C (space group Fd$\bar{3}$m), H interstitial complexed with S at a substitutional site, +1 charge state, C_3v configuration / HSE06 at r2SCAN's lattice / d(H–S) at the defect 1.278 Å